First-principles data

r2SCANh run on β-hafnium molybdate (C2/c, No. 15) finished: volume per atom = 12.8 A^3/atom
r²SCAN run on calcium cobalt silicide CaCoSi (Pnma, No. 62) finished: volume per atom = 16.4 A^3/atom